| compound | case | functional | average Born effective charge of Nb [e] | average Born effective charge of Hf [e] | average Born effective charge of Zr [e] | average Born effective charge of O [e] | average Born effective charge of N [e] |
|---|---|---|---|---|---|---|---|
| monoclinic (P21/c) Hf0.5Zr0.5O2 with Nb on 6.25% of the cation sites and N on 3.12% of the anion sites | stress-free, one quasi-random Hf15Zr15Nb2O62N2 cell | r2SCAN+rVV10 | 5.91 | 5.24 | 5.27 | -2.63 | -3.15 |
| cation–anion codoped Pca2₁ Hf₀.₅Zr₀.₅O₂ (Nb on 12.5% of cation sites, N on 6.25% of anion sites) | no applied stress, one SQS realization with cell contents Hf₁₄Zr₁₄Nb₄O₆₀N₄ | r2SCAN+rVV10 | 6.09 | 5.29 | 5.42 | -2.69 | -3.23 |